First-principles data

| formula | symmetry | functional | V/N [Å3/atom] |
|---|---|---|---|
| ZrVS$_{4}$ | Cm, no. 8 | r2SCAN+D3(BJ) | 19.6 |